According to r²SCAN, Sc$_3$GaO$_6$ (R$\bar{3}$) has a density of 4.39 g/cm³, an energy above competing phases of 11 meV/atom and a cohesive energy of 6.60 eV/atom.
According to r²SCAN, Sc12MgCo5 (Immm) has a density of 4.01 g/cm³, an energy above competing phases of 48 meV/atom, a cohesive energy of 4.23 eV/atom and a states at Fermi level of 0.82 per eV per atom.
At the r²SCAN level, fresnoite-type K$_2$V$_3$O$_8$ shows a density of 2.88 g/cm³, an energy above competing phases of -11 meV/atom and a cohesive energy of 5.54 eV/atom.
According to r²SCAN, Na2Pt3B (P4332) (no spin) has a density of 12.36 g/cm³, a cohesive energy of 4.58 eV/atom and a states at Fermi level of 0.23 per eV per atom.
According to r²SCAN, monoclinic CdO6Sr2W has a density of 6.90 g/cm³, an energy above competing phases of -14 meV/atom and a cohesive energy of 5.60 eV/atom.
At the r²SCAN level, YZnPO (R$\bar{3}$m) shows a density of 5.09 g/cm³, an energy above competing phases of -39 meV/atom and a cohesive energy of 5.04 eV/atom.
At the r2SCAN+rVV10 level, MgPdIn3 (P21/c) shows a density of 7.60 g/cm³, an energy above competing phases of 26 meV/atom, a cohesive energy of 3.17 eV/atom and a states at Fermi level of 0.38 per eV per atom.
According to r²SCAN, La$_8$Ir$_{24}$Ga$_{15}$Al (Cmm2) has a density of 13.32 g/cm³, an energy above competing phases of 4 meV/atom, a cohesive energy of 5.94 eV/atom and a states at Fermi level of 0.57 per eV per atom.
According to r²SCAN, Co$_2$PdPt$_3$ (P4/mmm) has a density of 16.10 g/cm³, an energy above competing phases of 1 meV/atom, a cohesive energy of 5.23 eV/atom and a states at Fermi level of 0.77 per eV per atom.
At the r²SCAN level, PbZn$_2$GeN$_4$ (Pmn2$_1$) shows a density of 7.54 g/cm³, an energy above competing phases of 203 meV/atom and a cohesive energy of 3.57 eV/atom.